Simulation summary

| compound | space group | functional | result |
|---|---|---|---|
| Sn3PdSr | I4mm, tetragonal | DFT (PBEsol) | density of states N(E) averaged over approximately EF ± 0.4 eV 0.321 states/eV per atom |
| Li3NaH4Se4 | P2, monoclinic | HSE06 hybrid DFT | atomic volume 20.0 Å³/atom |